Ba4Hf3TiO12 [Amm2] was studied in DFT (r2SCAN), where its mean atomic volume equals 14.3 A^3/atom.
Within SOGGA, Ga2Se3 [I41md] is found to have a low-frequency dielectric constant of 9.0.